Within HSE, hexagonal Ba5PbSr2Ta4O18 [P-6, #174] (remark: doubtful: the cell and its end members may not have kept one structure) is found to have an energy of mixing from Ba3SrTa2O9 and Pb3SrTa2O9 in the P63/m structure of 8.506 meV/atom.